r²SCAN+rVV10 run on MnRh2Ga (space group Fm-3m, cubic) finished: magnetization M = 1.08 μ_B/atom
PBEsol run on Cr6PdPtN2 (space group Fm-3m, cubic), +2.25% shear strain between [001] and [110] (remark: doubtful: two programs disagree under PBEsol) finished: magnetization M = 0.15 μ_B/atom
optB88-vdW+U run on beta-Co2As2O7 (space group C2/m) finished: magnetization M = 0.55 μ_B/atom
PBEsol run on Y2TiNbGe2 (space group P-4m2, tetragonal), on the lattice of Sc2TiNbGe2 (remark: doubtful: two programs disagree under PBEsol) finished: magnetization M = 0.10 μ_B/atom
LDA (VWN) run on WNi4 (space group I4/mmm, tetragonal) finished: magnetization M = 0.20 μ_B/atom
LDA run on TaRhNiMn (space group I-4m2) finished: magnetization M = 0.00 μ_B/atom
optB88-vdW run on NiCuIn (space group F-43m, cubic), on the lattice of NiAuIn finished: magnetization M = 0.00 μ_B/atom
r²SCAN run on IrNi7 (space group Fm-3m) finished: magnetization M = 0.74 μ_B/atom
vdW-DF-C09 run on LiRuF6 (space group P312, trigonal) finished: magnetization M = 0.38 μ_B/atom
HISS run on NiWO4 (space group P2/c) (remark: not the ground state) finished: magnetization M = 0.33 μ_B/atom
r²SCAN run on RhCu2 (space group Fd-3m, cubic) finished: magnetization M = 0.22 μ_B/atom
LDA run on MnIn (space group Pm-3m, cubic) (remark: not the ground state) finished: magnetization M = 0.00 μ_B/atom
HSE06 run on Ba3NiO4 (space group R-3c, rhombohedral) finished: magnetization M = 0.25 μ_B/atom
r²SCAN+rVV10 run on ScFe (space group Pm-3m) finished: magnetization M = 0.76 μ_B/atom
PBEsol run on VSe (space group P63/mmc, hexagonal), -1% uniaxial strain along [0001] (remark: not the ground state) finished: magnetization M = 1.01 μ_B/atom
MGGAC run on CrFeCoPb (space group F-43m, cubic), on the lattice of CrFeCoGe finished: magnetization M = 0.78 μ_B/atom